optB88-vdW//r²SCAN+rVV10 run on amorphous SiO2 with 4.1 OH/nm², reaction O-H* + Ru(EtCp)(dmpd) → O-Ru(EtCp)* + Hdmpd (Ru(EtCp)(dmpd) = (2,4-dimethylpentadienyl)(ethylcyclopentadienyl)ruthenium) at a full inhibitor layer of bis(dimethylamino)dimethylsilane (bound by SiMe2(NMe2)2 + H* → SiC4H12N* + C2H7N; 2.1 per nm²), 1.45 nm² surface unit cell (remark: not checked against measurements; one patch of a glass that a learned potential made; the slab has a lower form) finished: ETS relative to the separated reactants = 0.17 eV, activation barrier relative to the adsorbed state = 1.28 eV, inhibitor-induced shift in transition-state energy (inhibited minus uninhibited surface, each at its best site) = 1.00 eV, reaction energy to the adsorbed products, relative to the separated reactants = -0.11 eV, reaction energy to the fully separated products, referenced to the separated reactants = 1.52 eV